{"compound": "LaCoSn2", "space_group": "Cmcm", "method": "DFT (r2SCAN)", "site magnetic moment (max.) [μB]": 1.30, "μ_0M [T]": 0.00, "Fermi-level spin polarization magnitude [%]": 0.00, "min(E_non-FM) − E_FM [meV per magnetic atom]": -103}
{"compound": "SrCaZr2O6", "space_group": "R-3", "method": "DFT (r2SCAN)", "volume per atom [Å^3/atom]": 14.3}
{"compound": "CuZn6Be6InS14", "space_group": "R3", "method": "r2SCANh", "magnetization M [μB/atom]": 0.00}
{"compound": "K2Mo6Se3S3", "space_group": "P-3", "method": "DFT (PBEsol)", "G [GPa]": 20, "Young's modulus (Y) [GPa]": 50}
{"compound": "Os2Nb4N3", "space_group": "R3m", "method": "DFT (LDA)", "magnetization M [μB/atom]": 0.00}
{"compound": "Zn5Re2N8", "space_group": "P-42m", "method": "DFT (r2SCAN)", "G [GPa]": 53, "Young's modulus (Y) [GPa]": 139}
{"compound": "HfNb3O6", "space_group": "R-3", "method": "DFT (r2SCAN)", "calculated band-gap energy [eV]": 1.27}
{"compound": "Ba2PdI2", "space_group": "P-3m1", "system": "neutral vacancy on the I sublattice (VI)", "method": "r2SCAN+rVV10", "change in net magnetic moment per vacancy [μB]": 1}
{"compound": "cubic InP", "space_group": "F-43m", "system": "(110) surface", "method": "DFT (r2SCAN)", "remark": "on (110), nearest to In and P", "E_FS(CH4 dissociation, adjacent fragments, r²SCAN) [eV]": 0.73}
{"compound": "RuSbAs", "space_group": "Pmn21", "method": "r2SCAN+rVV10", "magnetization M [μB/atom]": 0.00}
{"compound": "Ba6CaNi2W3O18", "space_group": "P-3m1", "method": "r2SCAN+U", "G [GPa]": 73, "Young's modulus (Y) [GPa]": 186}
{"compound": "Ba4Al9", "space_group": "I4/mmm", "method": "DFT (r2SCAN)", "mass density [g/cm^3]": 3.31, "ΔE vs. competing phases [meV per atom]": 281, "E_coh [eV per atom]": 3.13, "DOS(E_F) [per eV per atom]": 0.61}
{"compound": "LiMg3InO5", "space_group": "Cmcm", "method": "r2SCAN+rVV10", "B_0 [GPa]": 156}
{"compound": "LaTiSbO6", "space_group": "P312", "method": "DFT (r2SCAN)", "mass density [g/cm^3]": 5.48, "ΔE vs. competing phases [meV per atom]": 8, "E_coh [eV per atom]": 5.98}
{"compound": "Pd2AgH", "space_group": "Cmcm", "method": "DFT (r2SCAN)", "enthalpy of formation [eV per atom]": -0.01}
{"compound": "Na20Ag4Ge8PoSe27", "space_group": "P1", "method": "HSEsol", "volume per atom [Å^3/atom]": 25.5}
{"compound": "ZnPt2Ru3O12", "space_group": "P-421m", "method": "DFT (r2SCAN)", "volume per atom [Å^3/atom]": 10.7}
{"compound": "Li2CrO4", "space_group": "R-3", "system": "(21-31) surface, no spin", "method": "r2SCAN+U", "ionization energy [eV]": 7.12}
{"compound": "CmSb12As11Te36", "space_group": "Cm", "method": "r2SCAN+rVV10", "remark": "the magnetic order is undecided", "site magnetic moment (max.) [μB]": 6.87, "μ_0M [T]": 0.04, "min(E_non-FM) − E_FM [meV per magnetic atom]": 0.0}
{"compound": "AgTaO3", "space_group": "R-3c", "method": "hybrid DFT (HSE06)", "calculated minimum direct band gap [eV]": 3.51, "calculated E_g (with SOC) [eV]": 3.37}
{"compound": "NiRu3IrPt2", "space_group": "Pnma", "method": "DFT (r2SCAN)", "remark": "the magnetic order is undecided", "site magnetic moment (max.) [μB]": 0.80, "μ_0M [T]": 0.17, "Fermi-level spin polarization magnitude [%]": 19, "min(E_non-FM) − E_FM [meV per magnetic atom]": -1}
{"compound": "SrCaY2Co2Ru2Si4", "space_group": "P2221", "method": "DFT (r2SCAN)", "G [GPa]": 37, "Young's modulus (Y) [GPa]": 85}
{"compound": "BiCu2SbSe2S2", "space_group": "Pmn21", "system": "(100) surface", "method": "r2SCAN+D4", "ionization energy [eV]": 4.99}
{"compound": "Ta4C3N", "space_group": "Pm-3m", "method": "HSEsol", "enthalpy of formation [eV per atom]": -0.85}